Calculated properties

| compound | symmetry | system | functional | remark | strain normal to the (0001) plane [%] |
|---|---|---|---|---|---|
| CrTiCN | R3m | -2% biaxial strain in the (0001) plane | GGA-PBEsol | not the ground state | 1.162 |
| delta-molybdenum mononitride | #186 | +0.75% biaxial strain in the (0001) plane | LDA | - | -0.459 |
| H2CdO2 | P-3m1 | +0.5% biaxial strain in the (0001) plane | r²SCAN+D3(BJ) | - | -0.451 |
| Mo3Si5C8 | #156 | -0.75% biaxial strain in the (0001) plane | r²SCAN | - | 0.372 |
| hcp lanthanum | #194 | +3% biaxial strain in the (0001) plane | LDA | - | -2.551 |
| CaPt2Al9 | P6/mmm | +1% biaxial strain in the (0001) plane | GGA-PBE | - | -0.950 |
| MnCoGe | #194 | -2% biaxial strain in the (0001) plane | GGA-PBEsol | - | 1.073 |
| SrMn2As2 | #164 | +2% biaxial strain in the (0001) plane | GGA-PBEsol | not the ground state | -1.108 |
| wurtzite GaP | P63mc | +2% biaxial strain in the (0001) plane | GGA-PBE | - | -0.648 |
| ordered W0.4Mo0.6N | #187 | -0.8% biaxial strain in the (0001) plane | GGA-PBEsol | - | 0.551 |
| WMo2ReS8 | #156 | +2.25% biaxial strain in the (0001) plane | PBE+D3(BJ) | - | -0.899 |
| BiTe | P-3m1 | -0.5% biaxial strain in the (0001) plane | PBE+D3(BJ) | - | 0.551 |
| ordered Sc0.5In0.5N | #166 | -2.4% biaxial strain in the (0001) plane | GGA-PBEsol | - | 1.390 |
| BaCaSb4O12 | #162 | -1.6% biaxial strain in the (0001) plane | GGA-PBEsol | - | 1.624 |
| Mg3Pb5S7Se | R3m | -0.8% biaxial strain in the (0001) plane | r²SCAN | - | 0.665 |
| Bi6Te5Se | #156 | -1% biaxial strain in the (0001) plane | PBE+D3(BJ) | - | 1.148 |